Formula & System & Functional & Remark & +2/+1 CTL with respect to the VBM of Si [eV] \\
\hline
interstitial Si near the interface of SiO2 on Si(001) (model 3) & located 2.3 Å inside the amorphous SiO₂ layer from interface 1, coordinated by 2 O + 2 Si at charge +2 and by 3 Si at charge -2 & HISS & one site in one model; a metastable level in HSE06; includes a wider rearrangement of the stack; the defect moves or rebonds away from this site; its depth differs with its charge; the same calculation in HSE06 missed its lab check & 0.29 \\